Calculated properties

[r²SCAN-D4/SMD//B3LYP-D4] H₃PO₄-mediated Si–O bond scission in the SiO₂ model cluster SiF₃-OSi(OH)₃ in water, 1 further explicit water, [etchant] = 1 M, associative path, not the lowest found (remark: this method missed its lab check; rough, as a constrained structure stands in for a saddle): largest free energy barrier at 25 °C measured from the reactants or any preceding minimum = 47.7 kJ/mol
[HSE06 on r²SCAN geometries] amorphous In-Zn oxide (In:Zn = 1:2), O atom (bonded to 2 In and 2 Zn; 3.29 Å from the defect) at interstitial H (charge -1; as H on metal; nearest metals Zn at 1.6 Å, Zn at 1.7 Å, Zn at 3.2 Å, Zn at 3.2 Å and Zn at 3.2 Å) (remark: such values missed their lab check; a learned potential made the glass; usually not the lowest form at this charge): C_Q(¹⁷O) = 4.78 MHz
[r²SCAN + T-matrix] beta-Ga2O3 (space group C2/m), interstitial As, charge +5 (remark: not checked against measurements; the defect's scattering is probably a little low; a charged defect's resonance can depend on the cell's size): ν_res, lowest resonant scattering frequency of phonons, sharp or broad, from phase shifts = 2.4 THz
[PBEsol on HSE06 geometries] SiO₂ layer on the 4H-SiC(112̄0) surface, C vacancy (charge +1; spin moment 1 μB; 2.2 Å into the 4H-SiC from the interface; nearest its centre are O at 0.3 Å, Si at 1.9 Å and Si at 1.9 Å) in a stack (remark: atoms' shifts narrowly missed their lab check; one small model of the interface; atoms move off their sites): defect-induced C 1s core-level binding energy shift (initial-state approximation, mean of 2 atoms at 3.0 Å from the defect centre, lower-valued of 2 groups there) = 0.65 eV, defect-induced C 1s core-level binding energy shift (initial-state approximation, single atom at 3.0 Å from the defect centre, higher-valued of 2 groups there) = 0.73 eV, change in initial-state Si 2p binding energy caused by the defect at one atom 3.0 Å from its centre = 0.31 eV, change in initial-state Si 2p binding energy caused by the defect at one atom 3.1 Å from its centre = 0.71 eV, defect-induced C 1s core-level binding energy shift (initial-state approximation, mean of 3 atoms at 3.1 Å from the defect centre, lower-valued of 2 groups there) = 0.46 eV, defect-induced C 1s core-level binding energy shift (initial-state approximation, single atom at 3.1 Å from the defect centre, higher-valued of 2 groups there) = 0.59 eV
[HSE06-D3(BJ)//r²SCAN+rVV10] silicon (100) surface in the 2×1 reconstruction with one bromine atom at each end of every dimer, etch step (*Si)2SiBr2 + HF(g) → (*Si)SiBr2F + *SiH (HF breaking the Si-Si back bond; once the site has reacted with 1 Br2), supercell cross-section 1.18 nm² (remark: r2SCAN+rVV10 missed its lab check on barriers; includes the strain of a crowded layer; one ligand starts as a bridge to another atom): activation energy E_a with respect to the adsorbed reactant state = 1.91 eV, ΔE_TS vs. isolated reactants = 1.72 eV, back-reaction barrier = 2.25 eV
[r²SCAN+rVV10//rev-vdW-DF2] reaction Cu(hfac)(cod)(g) + 7/6 [AlH(CH3)2]3(g) → CuAl2(s) + Al(hfac)(CH3)2(g) + 1/2 Al(CH3)3(g) + cod(g) + 7/2 CH4(g), cod: 1,5-cyclooctadiene, hfac: hexafluoroacetylacetonate (remark: this method missed its lab check, putting depositions too far uphill): ΔE_el for the reaction = -3.40 eV, Gibbs reaction energy at 200 °C, all gases at 1 bar each = -5.46 eV, Gibbs reaction energy at 300 °C, all gases at 1 bar each = -5.91 eV, Gibbs reaction energy at 400 °C, all gases at 1 bar each = -6.35 eV
[ωB97M-V//ωB97X-D3(BJ)] the gas-phase ion-pair formation e⁻ + Al(OH)(Me-amd)2 → Al(Me-amd)2⁺ + OH⁻ + e⁻, Me-amd: N,N'-dimethylacetamidinato (remark: not checked against measurements): E_th (thermochemical, 0 K) = 7.51 eV
[r²SCAN on HSE06 geometries] monoclinic HfO₂ (space group P2₁/c), complex of a Zr-for-Hf substitution and a Nb-for-Hf substitution (ZrHf–NbHf), charge 0, spin 1/2, about C1 symmetry, nucleus: Hf with 7 O at 2.05 to 2.25 Å, 3.45 Å from the atom with the most spin (remark: hardly checked against measurements for such a metal; the isotropic part lacks core polarization): A_iso(¹⁷⁷Hf) = 8.01 MHz, ¹⁷⁷Hf anisotropic hyperfine parameter b (A∥ = a + 2b) = -0.19 MHz